Calculated properties

Zr4Y2O11 (Cc, #9)
functional: r2SCAN
bulk modulus: 208 GPa

Ta6Mo12Ga5AlB24 (Pmm2)
functional: r2SCAN
bulk modulus: 276 GPa

Ti4VGa (P21/m)
functional: r2SCAN
bulk modulus: 117 GPa

V3O4 (I41md, #109)
functional: r²SCAN+U
bulk modulus: 197 GPa

NaRaP (P63/mmc)
functional: r2SCAN
bulk modulus: 33 GPa

Ti4N (Cmce, #64)
functional: r2SCAN
bulk modulus: 144 GPa

Pb4Ba3Ge2 (P-3m1, #164)
functional: r2SCAN
bulk modulus: 36 GPa

SrSnGe (P-3m1)
functional: r²SCAN+rVV10
bulk modulus: 47 GPa